DFT results

We ran r2SCAN on intermetallic TaW2Mo in Immm and found that its ε2 at 3 eV excluding the intraband (Drude) term is 21 and its ε2 at 5 eV excluding the intraband (Drude) term is 20. We ran r2SCAN on intermetallic BaAu3Sn in I4mm and found that its ε2 at 3 eV excluding the intraband (Drude) term is 6.8 and its ε2 at 5 eV excluding the intraband (Drude) term is 5.8. We ran r2SCAN on LaIrGa in P-62m and found that its ε2 at 0.5 eV excluding the intraband (Drude) term is 84, its ε2 at 0.75 eV excluding the intraband (Drude) term is 40, its ε2 at 1 eV excluding the intraband (Drude) term is 39, its ε2 at 1.25 eV excluding the intraband (Drude) term is 30, its ε2 at 1.5 eV excluding the intraband (Drude) term is 23 and its ε2 at 2 eV excluding the intraband (Drude) term is 18. We ran r2SCAN on barium lanthanum zirconium oxide (Ba4LaZr3O12) in Im-3m and found that its ε2 at 3 eV excluding the intraband (Drude) term is 0.04 and its ε2 at 5 eV excluding the intraband (Drude) term is 1.2.